Simulation summary

| crystal | symmetry | case | functional | remark | result |
|---|---|---|---|---|---|
| tetragonal HgMoNi2 | P4/mmm, tetragonal | - | hybrid DFT (HSE06) | - | compression modulus 181 GPa |
| rhombohedral MgSc2MnO6 | R-3, rhombohedral | - | hybrid DFT (HSE06) | - | computed largest gap near E_F 4.038 eV; computed ε(lowest unoccupied) − ε(highest occupied) 4.038 eV; maximum spin magnetic moment on a single atom 2.749 Bohr magnetons |
| (110) tetragonal Nb3Au surface | P4/mmm, tetragonal | 7.1 Å film | hybrid DFT (HSE06) | doubtful: it includes the strain energy of another functional's geometry | surface energy γ 2.1 J m⁻² |
| Fe6CoPd3Ni2 | P4mm | - | DFT (PBEsol) | - | DOS within ~0.4 eV of E_F 0.862 states/eV per atom; spin polarization ratio near the Fermi energy -55.45 %; Hill shear modulus 85.65 GPa; Young's modulus (Voigt–Reuss–Hill average) 224.9 GPa; elastic stiffness constant C11 327.3 GPa; elastic stiffness constant C12 86.73 GPa |
| (10-10) hexagonal Zr6AlAs2 surface | P-62m, hexagonal | 6.3 Å film | DFT (r2SCAN) | - | surface energy γ 1.7 J m⁻² |
| Cu2ZnHg3B2Se8 | C2 | - | WC | doubtful: it includes the strain energy of another functional's geometry | enthalpy of mixing ΔH_mix from the I-4 end members CuHg2BSe4 and CuZn2BSe4 -0.814 meV per atom |
| (110) tetragonal MoPt2Ag surface | P4/mmm, tetragonal | 7.9 Å film | hybrid DFT (HSE06) | - | computed energy gap 0.0 eV |
| (100) tetragonal ZrCoSi surface | P4/nmm, tetragonal | 9.3 Å film | hybrid DFT (HSE06) | - | computed energy gap 0.0 eV |
| triclinic MgAu8Al2 | P-1, triclinic | neutral antisite magnesium on the aluminum sublattice (MgAl), 33-atom cell | hybrid DFT (HSE06) | - | DOS within ~0.4 eV of E_F 0.212 states/eV per atom |
| CsNaMgO2 | C2/c | - | DFT (r2SCAN) | - | average volume per atom 17 Å^3/atom |
| hexagonal Sr2Zn3Al | P-6m2, hexagonal | - | BLYP | - | DOS within ~0.4 eV of E_F 0.675 states/eV per atom |
| (11-20) trigonal BaZn2Sb2 surface | P-3m1, trigonal | 6.8 Å film | hybrid DFT (HSE06) | - | computed minimum direct energy gap 1.247 eV |
| orthorhombic Ba2SrCaS4 | Cmmm, orthorhombic | - | DFT (r2SCAN) | doubtful | average electron effective mass 0.44 mₑ |
| tetragonal CrNiN2 | I-42d, tetragonal | - | DFT (r2SCAN) | doubtful | DOS within ~0.4 eV of E_F 0.305 states/eV per atom; maximum spin magnetic moment on a single atom 1.618 Bohr magnetons |
| H2NiSeO5 | C2/c | - | DFT (r2SCAN) | - | length of lattice vector a 6.896 Å; lattice parameter b 8.023 Å; c-axis length 7.503 Å |
| triclinic TiMo3Se7Te | P1, triclinic | chlorine substitutional on selenium (ClSe) (site 3 of 7), 1 in 14 | r²SCAN+rVV10+SOC | - | DOS within ~0.4 eV of E_F 0.342 states/eV per atom |
| orthorhombic Hf2B3 | Cmcm, orthorhombic | - | DFT (r2SCAN) | - | DOS within ~0.2 eV of E_F 0.266 states/eV per atom |
| LaSbO4 | I41/a | - | DFT (PBEsol) | - | directionally averaged hole effective mass (harmonic mean) 3.704 mₑ |
| (100) monoclinic Fe2Pd8Ag surface | C2/m, monoclinic | 13.2 Å film | HSE12 | doubtful: the cells may be in different spin or electronic states, so their differences needn't come from the stated change | work function Φ 4.5 eV |
| (010) monoclinic Cs4RhO4 surface | C2/m, monoclinic | 9.9 Å film | r²SCAN+D3(BJ)-ATM | - | maximum spin magnetic moment on a single atom 1.449 Bohr magnetons |
| tetragonal Mg2Pt9Ni | P4/mmm, tetragonal | - | PBEsol+DMFT | - | largest long-lived d-shell local moment in the paramagnetic state 0.353 Bohr magnetons; largest instantaneous d-electron local moment 1.046 Bohr magnetons |
| (001) tetragonal NbMn4P2 surface | P4_2/mnm, tetragonal | 9.0 Å film | HISS | - | DOS within ~0.4 eV of E_F 0.351 states/eV per atom |
| Sn2NiF6 | - | platinum substitutional on nickel (PtNi) in a sheet, 1 in 4 | DFT (r2SCAN) | - | VBM depth below vacuum 6.9 eV |
| Au7Zn | Fm-3m | In substituting for Zn, 1 in 4 | DFT-LDA | doubtful: it includes the strain energy of another functional's geometry | substitution energy E_sub -0.1 eV |